{"compound": "CaAlB3O7", "space_group": "Cmme", "method": "G0W0@r²SCAN, before the exciton", "theoretical G₀W₀ quasiparticle gap (excitonic effects neglected) [eV]": 8.80}
{"compound": "Li3B4N5", "space_group": "#8", "method": "r2SCAN meta-GGA", "D_calc [g/cm3]": 2.10, "cohesion energy [eV per atom]": 5.47}
{"compound": "Pd13Te5", "space_group": "#87", "method": "r2SCAN meta-GGA", "D_calc [g/cm3]": 10.47, "signed distance to the hull of all other phases (positive above) [meV per atom]": 32, "cohesion energy [eV per atom]": 3.85, "DOS at the Fermi level [per eV per atom]": 0.51}
{"compound": "NaAg4As2", "space_group": "#166", "method": "r2SCAN meta-GGA", "D_calc [g/cm3]": 7.11, "cohesion energy [eV per atom]": 2.70, "DOS at the Fermi level [per eV per atom]": 0.28}